{"compound": "(103) Sc3AlSi2 surface", "space_group": "#63", "method": "r2SCAN", "work function Φ [eV]": 4.12}
{"compound": "La5Ni2Al3", "space_group": "Cmcm", "system": "(110) surface, no spin", "method": "r2SCAN", "work function Φ [eV]": 2.53}
{"compound": "cubic Sc2O3", "space_group": "Ia-3", "method": "G0W0 from r2SCAN", "calculated lowest direct QP bandgap (G0W0, before subtracting the exciton binding energy) [eV]": 6.49}
{"compound": "tetragonal double perovskite Ba2YTaO6", "method": "r2SCAN", "lattice thermal conductivity along the most conductive direction at 300 K (BTE, r2SCAN) [W/mK]": 2.20}